Q: What does LDA on r²SCAN+rVV10 geometries give for a substrate-free ZrO₂ film with a thickness of 6 cation layers, cut parallel to the (001) plane of the polar Pca21 crystal (polar axis c, with 1 × (O²⁻ added on the positive face and O²⁻ taken off on the negative face) per 27 Å² cell, faces named by its polarization as cut) (remark: not checked against measurements; the film left that phase as it relaxed, and what it became depends on the search)?
A: The excess energy per surface area (mean of both faces, relative to the crystal) is 1.839 J/m², the energy relative to the bulk monoclinic (P21/c) phase is 550.8 meV per cation and the vacuum level at the polarization's positive face minus that at its negative face is -0.27 eV.

Task: estimate the one-shot HSE06 on r²SCAN+rVV10 orbitals and geometries result for a free-standing HfO₂ slab (parent phase: tetragonal P42/nmc, orientation: (112), cation layers: 4) (Miller indices referred to a 3.6 × 3.6 × 5.2 Å cell, clean surface) (remark: not checked against measurements; the film left that phase as it relaxed, and what it became depends on the search).
Answer: excess energy per surface area (mean of both faces, relative to the crystal) 1.358 J/m² and energy relative to the bulk monoclinic (P21/c) phase 926.2 meV per cation

Task: estimate the PBEsol on r²SCAN+rVV10 geometries result for a substrate-free Hf₀.₅Zr₀.₅O₂ film with a thickness of 8 cation layers, cut parallel to the (011) plane of the polar Pca21 crystal (2 Cl in place of one O at a substitution density of 1 per 37 Å² on each surface, polar axis [001], Hf and Zr occupying alternate planes, face polarity assigned from the original cut) (remark: not checked against measurements; the film left that phase as it relaxed, and what it became depends on the search).
Answer: excess energy per surface area (mean of both faces, relative to the crystal and free HCl and H2O at 0 K) 0.659 J/m², energy relative to the bulk monoclinic (P21/c) phase and free HCl and H2O at 0 K 247.9 meV per cation and vacuum level at the polarization's positive face minus that at its negative face -0.06 eV